Q: What does DFT-r2SCAN give for an interstitial B atom in cubic W (wolfram) (Pm3̄n, No. 223) (P_B₂H₆ = P_H₂ = 1 bar, solid solution only, compounds not considered) (remark: this method missed its lab check on heats of solution)?
A: The log₁₀ solubility of B (B/host atomic ratio) at 100 °C is -19.1, the log₁₀ solubility of B (B/host atomic ratio) at 400 °C is -8.1 and the log₁₀ solubility of B (B/host atomic ratio) at 800 °C is -2.8.

Task: estimate the r2SCAN+rVV10 on rescaled r2SCAN geometries result for an interstitial B atom in hexagonal VSi₂ (vanadium disilicide) (P6₂22, No. 180) (P_B₂H₆ = P_H₂ = 1 bar, solid solution only, compounds not considered) (remark: not checked against measurements).
Answer: log₁₀ solubility of B (B/host atomic ratio) at 100 °C -11.3 and log₁₀ solubility of B (B/host atomic ratio) at 400 °C -4.3